{"formula": "OsAl", "sg": "Pm-3m", "case": "dissolved K, rich limits set by the pure elements or spontaneous vacancies, ignoring other compounds", "xc": "PBEsol on r2SCAN geometries", "remark": "the same calculation in r2SCAN missed its lab check; this route is in doubt", "equilibrium activation energy of diffusion by Os vacancies, from its most stable site (Os-rich) [eV]": 3.92, "equilibrium activation energy of diffusion by Os vacancies, from its most stable site (Al-rich) [eV]": 3.21}